Calculated properties

According to r²SCAN+rVV10//rev-vdW-DF2, Mo(CO)(NO)(a) → Mo(NO)(a) + CO(a) on the molybdenum (111) surface (remark: the same calculation in rev-vdW-DF2 missed its lab check) has an activation energy (E$_{a}$) relative to the adsorbed reactant state of 0.64 eV. According to optB88-vdW//rev-vdW-DF2, SiCl(CH$_{3}$)$_{3}$(a) → SiCl(CH$_{3}$)$_{2}$(a) + CH$_{3}$(a) on the ruthenium (0001) surface (remark: the same calculation in rev-vdW-DF2 missed its lab check; only an estimate, as no saddle converged; further bonds break past the saddle) has an activation energy (E$_{a}$) relative to the adsorbed reactant state of 1.06 eV and a transition-state level on the energy profile, with the gas-phase reactant as zero of 0.28 eV. At the optB88-vdW//rev-vdW-DF2 level, RhO(CH$_{2}$CHCHCH$_{2}$)(a) → RhO(a) + CH$_{2}$CHCHCH$_{2}$(a) on the rhodium (211) surface (remark: the same calculation in rev-vdW-DF2 missed its lab check) shows an activation energy (E$_{a}$) relative to the adsorbed reactant state of 0.31 eV. According to rev-vdW-DF2, the reaction Ti(N(CH3)2)N* → Ti(N(CH3)2)* + N* on N/Ti-terminated TiN(100) (remark: this method missed its lab check) has an activation energy (E$_{a}$) relative to the adsorbed reactant state of 3.22 eV. At the RPBE//rev-vdW-DF2 level, the reaction HCN* → CH* + N* on Ir(111) precovered with 5.8 CH per nm² (1.03 nm² cell) shows an activation energy (E$_{a}$) relative to the adsorbed reactant state of 1.36 eV, an E$_{a}$,rev (from separately adsorbed products) of 1.78 eV, a transition-state level on the energy profile, with the gas-phase reactant as zero of 1.14 eV and a transition-state destabilisation relative to the clean surface, both energies referenced to the gas (positive = less stable) of 0.90 eV. At the r²SCAN+rVV10//rev-vdW-DF2 level, the reaction MoO(OH)Br2* → MoO2Br2* + H* on Si-terminated hexagonal MoSi2(10-11) (remark: the same calculation in rev-vdW-DF2 missed its lab check) shows an activation energy (E$_{a}$) relative to the adsorbed reactant state of 0.61 eV.